Simulation summary

## tetragonal La$_{2}$Au$_{2}$Ga (100) [P4/mbm], 15.7 Å film
DFT-PBEsol results
surface energy: 1.13 J/m²

## CaAg2GaS4 [I-42m], (100) surface, 16.9 Å film
DFT-PBEsol results
surface energy: 0.42 J/m²

## tetragonal Hf$_{2}$FeIn (110) [P4/mmm], 10.7 Å film
DFT-PBEsol results
surface energy: 1.55 J/m²

## orthorhombic TaMoB (001) [Cmcm], 6.3 Å film
DFT-PBEsol results
surface energy: 3.73 J/m²